Computed values

derived from Eliashberg theory (on r2SCAN's linear response, with PBEsol's spin-orbit correction) predicts that Ti4TaN5 (I4/m) (spin-orbit: if heavy) has a depairing current density without defects of 231 MA/cm².
derived from Eliashberg theory (on r2SCAN's linear response, with PBEsol's spin-orbit correction) gives Nb₃W (Pmma) a depairing current density without defects of 130 MA/cm².